DFT results

Formula  Symmetry  System  Functional  Remark  Surface energy per unit area [J/m²]  lab value
Ca4AuSnN2(0 1 0) slab  Amm2, #38  slab thickness = 5.2 Å  HSEsol  doubtful: it includes the strain energy of another functional's geometry  1.2  -
WAu(1 1 0) slab  Pm-3m, #221  slab thickness = 18.1 Å  DFT (LDA)  doubtful: it includes the strain energy of another functional's geometry  0.1  -
BaAg3In(1 0 0) slab  I4mm, #107  slab thickness = 10.0 Å  r²SCAN+SOC  doubtful: it includes the strain energy of another functional's geometry  0.7  -
ordered Mg0.5Zn0.5O(0 0 1) slab  I4_1/amd, #141  slab thickness = 10.6 Å  SCAN  doubtful: it includes the strain energy of another functional's geometry  1.0  -
W2Cr(0 0 1) slab  Cmcm, #63  slab thickness = 8.7 Å  MS-PBEl  doubtful: it includes the strain energy of another functional's geometry  3.5  -
Ba2GeO2S2(0 1 0) slab  P2_1/m, #11  slab thickness = 12.2 Å  DFT (r2SCAN)  -  0.5  -
KPtF6  R-3m  (11-20) surface, 11.4 Å film  DFT (r2SCAN)  -  0.1  -
Se(1 0 0) slab  Cmcm, #63  slab thickness = 12.4 Å  HSEsol  doubtful: it includes the strain energy of another functional's geometry  0.1  Se (P3121): mean surface energy 0.291 J/m² (sessile drop)